Calculated properties

| formula | space group | system | method | remark | result |
|---|---|---|---|---|---|
| low-density a-InGaZnO4 (ρ = 5.53 g/cm³) | - | O atom (bonded to 2 Ga and 1 Zn; 3.74 Å from the defect) at interstitial H (charge +1; as a hydroxyl; nearest metals Ga at 2.3 Å, Zn at 2.6 Å, Zn at 2.9 Å, Zn at 3.6 Å and Zn at 3.6 Å) | r2SCAN meta-GGA | not checked against measurements; a learned potential made the glass; includes a lasting rearrangement of the glass; without the cell's charged background, about 0.2 eV higher per unit of positive charge; with the core hole its sign may differ | ΔEB(O 1s, initial state) with respect to the pristine-film O average -0.28 eV; initial-state O 1s core-level shift (CLS) from the same atom's binding energy in the pristine structure -0.02 eV |
| interstitial H in amorphous In-Zn oxide (In:Zn = 1:2) | - | 156-atom sample no. 6 | HISS + transition-state theory with r2SCAN prefactors | a learned potential made the glass; the activation energy is too high, to judge by measurements; the highest saddle's energy is only estimated | defect diffusivity at 100 °C in charge state +1, as log10(D in cm²/s) -18.1; defect diffusivity at 200 °C in charge state +1, as log10(D in cm²/s) -14.5; defect diffusivity at 300 °C in charge state +1, as log10(D in cm²/s) -12.0; defect diffusivity at 400 °C in charge state +1, as log10(D in cm²/s) -10.3 |
| gas-phase reaction Mg(vinyl)2 → MgH(vinyl) + C2H2 | - | - | r2SCAN-D4//PBE0-D3(BJ) | not checked against measurements | one-step activation enthalpy at 298 K 174.4 kJ/mol |
| amorphous HfO2 with 6.7 OH per nm² | - | HfI4 adsorbed on a full inhibitor layer of butanethiol (bound by BuSH + OH* → C4H9S* + H2O; 3.3 per nm²), less one molecule per cell,, 1.19 nm² cell | rev-vdW-DF2//r2SCAN+rVV10 | not checked against measurements; one patch of a glass that a learned potential made | molecular ΔE_ads (negative for binding) -1.32 eV |
| Mo self-diffusion along the Σ13 (510)[001] symmetric tilt grain boundary in bcc Mo | - | - | r2SCAN meta-GGA | this method missed its lab check; may depend on the cell's width | molybdenum self-interstitial migration barrier, [1-50] direction 2.36 eV |
| (101) face of alpha-cristobalite SiO2 carrying 4.9 hydroxyls per square nanometre as single silanols | - | N atom (in C3H9NSi; bonded to 2 C and Si; accepting an H bond from O) of the adsorbed product of the step O-SiMe2(NMe2)* + H → O-SiMe(NMe2)* + CH4 (earlier: SiMe2(NMe2)2 binds at O-H and loses NMe2 as HNMe2), adsorbate coverage of 0.61 per nm² | PBEsol ΔSCF on r2SCAN+rVV10 geometries | its lab check passed, but had no case like this; the product may have lower forms | N 1s XPS peak position on a binding-energy scale zeroed at the adsorbate-free surface's vacuum level and calibrated with one measured line 404.73 eV |
| near-interface Zn_In after H addition in a stack of amorphous Al2O3 on (001)-oriented bixbyite In2O3 | - | at a depth of 3.9 Å from interface 1 in bixbyite In2O3 | r2SCAN meta-GGA | one site in one model; one charge is only metastable; the same calculation in HSE06 missed its lab check | ε(+2/0) − E_VBM of bixbyite In2O3 -0.28 eV |
| reactant-side complex (gas-phase protolysis, HfCl4 + N2H4 → Hf(NH2NH)Cl3 + HCl) | - | spin singlet | PBE0-D3(BJ)//ωB97X-D3(BJ) | not checked against measurements | 298 K enthalpy referenced to the isolated reactants -106.8 kJ/mol |
| amorphous In-Ga-Zn oxide (In:Ga:Zn = 2:2:1) | - | Ga atom (bonded to 4 O; to 5 O without the defect; 3.70 Å from the defect) at interstitial H (charge -1; as H on metal; nearest metals Ga at 1.8 Å, Zn at 1.9 Å, In at 2.0 Å, Ga at 3.3 Å and Zn at 3.7 Å) | r2SCAN meta-GGA | not checked against measurements; a learned potential made the glass; usually not the lowest form at this charge; without the cell's charged background, about 0.2 eV higher per unit of positive charge; with the core hole its sign may differ | ΔEB(Ga 1s, initial state) with respect to the pristine-film Ga average -0.25 eV; initial-state Ga 1s core-level shift (CLS) from the same atom's binding energy in the pristine structure -0.19 eV |
| amorphous multicomponent oxide with In, Ga and Zn cations in a mole ratio of 3:1:1 | - | O atom (bonded to 2 In and 1 Zn at 1.94 to 2.14 Å), no defects, quench #1 | r2SCAN meta-GGA | such values missed their lab check; a learned potential made the glass | oxygen-17 quadrupolar coupling C_Q -4.99 MHz; EFG asymmetry parameter η 0.82 |
| Ge dangling bond back-bonded to three Ge atoms near the GeO2/Ge(001) interface | - | 1.5 Å into the Ge from interface 2, total charge 0, reaction: Ge• + H2 → Ge-H + H | LC-ωPBE + transition-state theory with a kT/h prefactor | one path at one site in one model; the released atom ends up bonded, not free; the reactants have a lower arrangement; not checked against measurements | log10 of the ZPE-corrected forward rate constant in s⁻¹ at 125 °C 0.3; log10 of the ZPE-corrected forward rate constant in s⁻¹ at 400 °C 5.7 |
| NiSi | Pnma, No. 62 | suspended (010)-oriented film, 2.34 nm in thickness,, 14 monolayers | PBEsol on rescaled r2SCAN geometries | not checked against measurements | formation energy per atom relative to the parent bulk crystal at 0 K 0.135 eV/atom; excess energy per unit nominal surface area at 0 K 2.14 J/m² |
| BN | F-43m, No. 216 | Ta_B center, best-case growth conditions for incorporation, μ_Ta = -0.92 eV and μ_B = -0.85 eV with the elemental standard states as zero | r2SCAN with HSE06 band edges | not converged with the cell's size; not checked against measurements | formation energy at the VBM for charge state +2 4.93 eV; formation energy at the VBM for charge state +1 7.60 eV; formation energy at the VBM for charge state 0 11.66 eV; formation energy at the VBM for charge state -1 17.95 eV; defect formation energy at mid-gap 10.50 eV |
| missing O atom with N added, near the boundary of amorphous HfO2 on amorphous InGaZn4O7 | - | 2.7 Å into the a-InGaZn4O7 from interface 1 | TASK | one site in one model; the glass itself may hold the carrier; includes a wider rearrangement of the stack; the same calculation in HSE06 missed its lab check | +2/0 CTL referenced to the VBM of amorphous InGaZn4O7 0.78 eV |
| reactant complex of the gas-phase protolysis Ni(tmeda)Cl2 + N2H4 → Ni(NH2NH)(tmeda)Cl + HCl | - | triplet; tmeda: tetramethylethylenediamine | ωB97X-V | - | sum of Hirshfeld atomic charges Σq over the fragment from reactant 1 -0.16 e; sum of atomic spin populations over the first reactant 1.93 |
| wurtzite AlN alloyed with Gd at 16.7% of the cation sites | - | (0001)-oriented film at 0% epitaxial strain, biaxial, one Al40Gd8N48 special quasirandom structure, uniform switching through the hexagonal layered (h-BN-type) phase | DFT (PBEsol) | - | half of the polarisation reversal 2P_s along the c-axis 120.2 μC/cm2 |
| Co–Sr pair (neutral atoms, isolated) | - | lowest-lying state found, measured from the free-atom dissociation limit | scalar-relativistic PBE0 | not checked against measurements | interatomic potential energy U(r) at r = 2 Å 0.606 eV; interatomic potential energy U(r) at r = 2.2 Å 0.227 eV |
| Ni substituting for Si at the Σ3 (111)[1-10] symmetric tilt boundary in fluorite NiSi2 | - | one antisite atom per 0.88 nm² | DFT (PBEsol) | not checked against measurements | E_seg(free surface) − E_seg(interface) per antisite atom in the Rice-Wang model, with E_seg negative if bound and the most stable site on either fracture surface -1.13 eV |
| α-quartz GeO2 | P3121 | interstitial Na | DD-RSH-CAM | a lower state may be missing; a further charge may be stable; this method missed its lab check | maximum stable charge state 1 e; lowest stable net charge 0.00 e |
| amorphous multicomponent oxide with In, Ga and Zn cations in a mole ratio of 1:2:1 | - | O atom (neighbours Ga at 1.83 Å (which has 4 O), Ga at 1.85 Å (3 O); 2.67 Å from the defect) at interstitial H (charge -1; as H on metal; nearest metals Ga at 1.5 Å, Ga at 2.7 Å, In at 2.8 Å, Ga at 3.0 Å and Ga at 3.0 Å) | HSE06 ΔSCF on r2SCAN geometries | not checked against measurements; a learned potential made the glass; usually not the lowest form at this charge; includes a lasting rearrangement of the glass; without the cell's charged background, about 0.2 eV higher per unit of positive charge | O 1s chemical shift in binding energy, referenced to the average of all O sites in the defect-free film -0.72 eV |
| amorphous multicomponent oxide with In, Ga and Zn cations in a mole ratio of 2:3:1 | - | O atom (bonded to 1 In and 2 Ga; 2.86 Å from the defect) at an O vacancy holding two H (charge +2; as one H on metal and a hydroxyl; the missing O was bonded to 2 In, 1 Ga and 1 Zn; nearest metals Ga at 1.8 Å, In at 2.2 Å, Zn at 2.5 Å, In at 2.5 Å and In at 3.6 Å) | LAK on r2SCAN geometries | such values missed their lab check; a learned potential made the glass | oxygen-17 quadrupolar coupling C_Q 4.14 MHz |
| wurtzite GaN | - | P_N–Ga_i complex, in the q = +1 charge state | r2SCAN meta-GGA | such values missed their lab check | initial-state shift in N 1s core-electron binding energy (ΔCEBE) from its perfect-crystal value, for a single atom 4.1 Å from the defect center 0.39 eV |
| Pd | Fm-3m | interstitial F at the 1/2⟨110⟩ edge dislocation, Burgers vector 1/2⟨110⟩, line along ⟨112⟩, glide plane (111), one defect per 9.5 Å of line | DFT (PBEsol) | - | distance between F and its closest neighboring atom in the bulk 2.04 Å; Löwdin charge of F in the bulk -0.47 e |
| wurtzite Al0.67Sc0.33N co-doped with Ca (2.08% of cation sites) and Hf (2.08% of cation sites) | - | fully relaxed Al30Sc16HfCaN48 supercell, one special quasi-random structure | r2SCAN+rVV10 | - | c-axis longitudinal speed of sound under open-circuit conditions 8.44 km/s |